Calculated properties

With r²SCAN shifted to the HSE06 gap, we obtain for Er(SeO3)F (P2_1/c, No. 14) (remark: 4f levels left out) a photon energy at which the direct absorption coefficient reaches 1 μm⁻¹ of 6.03 eV, a calculated optical absorption onset relative to E_g of 0.17 eV, a photon energy at which the direct absorption coefficient reaches 10 μm⁻¹ of 6.10 eV, a direct contribution to the absorption coefficient at 589 nm of 0.00 per μm and a theoretical maximum power conversion efficiency of a 0.5 μm thick solar cell from direct absorption of 0.0 %. Calculations on NaBa4F10 (C2/m, No. 12) with r²SCAN shifted to the HSE06 gap yield a photon energy at which the direct absorption coefficient reaches 1 μm⁻¹ of 3.75 eV, a calculated optical absorption onset relative to E_g of 0.27 eV, a photon energy at which the direct absorption coefficient reaches 10 μm⁻¹ of 5.19 eV, a direct contribution to the absorption coefficient at 589 nm of 0.00 per μm and a theoretical maximum power conversion efficiency of a 0.5 μm thick solar cell from direct absorption of 0.5 %. Calculations on Rb3Pm2AcSe6 (C2/m, No. 12) with r²SCAN+rVV10 shifted to the HSE06 gap (remark: 4f levels left out) yield a photon energy at which the direct absorption coefficient reaches 1 μm⁻¹ of 3.30 eV, a calculated optical absorption onset relative to E_g of 0.42 eV, a photon energy at which the direct absorption coefficient reaches 10 μm⁻¹ of 3.45 eV, a direct contribution to the absorption coefficient at 589 nm of 0.00 per μm and a theoretical maximum power conversion efficiency of a 0.5 μm thick solar cell from direct absorption of 2.0 %. Calculations on C6H4Ag2N8 (Pna2_1, No. 33) with r²SCAN+rVV10 shifted to the HSE06 gap yield a photon energy at which the direct absorption coefficient reaches 1 μm⁻¹ of 3.19 eV, a calculated optical absorption onset relative to E_g of 0.35 eV, a photon energy at which the direct absorption coefficient reaches 10 μm⁻¹ of 4.83 eV, a direct contribution to the absorption coefficient at 589 nm of 0.00 per μm and a theoretical maximum power conversion efficiency of a 0.5 μm thick solar cell from direct absorption of 2.9 %.